First-principles data

crystal & space group & system & theory & remark & result \\
\hline
GaAl3P2As2 & Pm & +2.4% uniaxial strain along [001] & GGA-PBEsol & - & directional harmonic mean hole mass ⟨1/mh*⟩⁻¹ 0.252 mₑ; strain energy per atom 4.397 meV per atom; σ (uniaxial, tension positive) 2.772 GPa \\
WMoS2Se2 & Cm & -0.75% biaxial strain in the (100) plane & PBE+D3(BJ) & - & directional harmonic mean hole mass ⟨1/mh*⟩⁻¹ 0.816 mₑ; strain energy per atom 1.790 meV per atom; half-trace of the in-plane stress tensor (compression negative) -1.954 GPa \\
NaLiBi2O6 & No. 146 & - & DFT-LDA & doubtful & directional harmonic mean hole mass ⟨1/mh*⟩⁻¹ 5.438 mₑ \\
CdHgZn2S4 & No. 156 & ε_biax = +2% in the (0001) plane & r²SCAN & - & directional harmonic mean hole mass ⟨1/mh*⟩⁻¹ 0.482 mₑ; strain energy per atom 5.729 meV per atom; half-trace of the in-plane stress tensor (compression negative) 2.087 GPa \\
Mg2GeSiN4 & No. 4 & ε_biax = -0.5% in the (010) plane & GGA-PBEsol & - & directional harmonic mean hole mass ⟨1/mh*⟩⁻¹ 1.610 mₑ; strain energy per atom 0.682 meV per atom; half-trace of the in-plane stress tensor (compression negative) -1.857 GPa \\
LiAgCl2 & No. 166 & ε_[0001] = -3%, uniaxial & PBE+D3(BJ) & - & directional harmonic mean hole mass ⟨1/mh*⟩⁻¹ 1.013 mₑ; strain energy per atom 1.882 meV per atom; σ (uniaxial, tension positive) -1.028 GPa \\
Na6LiAgS4 & C2/m & - & GGA-PBE & doubtful & directional harmonic mean hole mass ⟨1/mh*⟩⁻¹ 1.753 mₑ \\
cubic perovskite calcium tin oxide & - & - & WC & doubtful & directional harmonic mean hole mass ⟨1/mh*⟩⁻¹ 1.035 mₑ \\
Sr2ZrSnO6 & No. 87 & in the unit cell of Ba2ZrSnO6 & GGA-PBE & doubtful & directional harmonic mean hole mass ⟨1/mh*⟩⁻¹ 2.199 mₑ \\
KLaTi2O6 & No. 123 & - & AM05 & doubtful & directional harmonic mean hole mass ⟨1/mh*⟩⁻¹ 1.206 mₑ \\
PbSnTi2O6 & No. 123 & - & revTPSS & - & directional harmonic mean hole mass ⟨1/mh*⟩⁻¹ 0.375 mₑ \\
HfZr3O8 & No. 38 & -3% biaxial strain in (001), no Poisson relaxation & GGA-PBE & doubtful & directional harmonic mean hole mass ⟨1/mh*⟩⁻¹ 1.172 mₑ \\
KPbIClBr & No. 47 & - & DFT-LDA & - & directional harmonic mean hole mass ⟨1/mh*⟩⁻¹ 0.095 mₑ; G_VRH 8.09 GPa; Young's modulus (Voigt–Reuss–Hill average) 22.18 GPa \\
rhombohedral LaGaO3 & R-3c & +1.5% uniaxial strain along [0001], other dimensions held & r2SCAN+D4 & doubtful & directional harmonic mean hole mass ⟨1/mh*⟩⁻¹ 1.644 mₑ \\
Sn4S5Se3 & No. 8 & - & GGA-PBEsol & doubtful & directional harmonic mean hole mass ⟨1/mh*⟩⁻¹ 0.544 mₑ \\
Pb2SnHfO6 & No. 123 & - & LAK & doubtful & directional harmonic mean hole mass ⟨1/mh*⟩⁻¹ 1.562 mₑ \\
Si2GeO6 & C222 & +2% biaxial strain in the (010) plane & r²SCAN & doubtful & directional harmonic mean hole mass ⟨1/mh*⟩⁻¹ 2.880 mₑ \\
Y2HfSiO7 & No. 8 & ε_[001] = +0.5%, uniaxial & GGA-PBE & doubtful & directional harmonic mean hole mass ⟨1/mh*⟩⁻¹ 1.686 mₑ \\
GeSi3 & No. 31 & ε_biax = +0.75% in the (001) plane & GFN1-xTB (tight binding) & - & directional harmonic mean hole mass ⟨1/mh*⟩⁻¹ 0.259 mₑ; strain energy per atom 0.980 meV per atom; half-trace of the in-plane stress tensor (compression negative) 0.919 GPa \\
β-tridymite silicon dioxide & No. 194 & - & GGA-PBE & doubtful & directional harmonic mean hole mass ⟨1/mh*⟩⁻¹ 1.496 mₑ \\
Cs2CdPbBr6 & No. 225 & - & LAK & - & directional harmonic mean hole mass ⟨1/mh*⟩⁻¹ 0.561 mₑ \\
Sr2ZrHfO6 & P4/mmm & - & DFT-LDA & doubtful & directional harmonic mean hole mass ⟨1/mh*⟩⁻¹ 1.244 mₑ \\
PbSn3O4 & No. 8 & - & rev-vdW-DF2 & - & directional harmonic mean hole mass ⟨1/mh*⟩⁻¹ 1.107 mₑ \\
CsPd2O3 & R-3m & - & RPBE & doubtful & directional harmonic mean hole mass ⟨1/mh*⟩⁻¹ 1.120 mₑ \\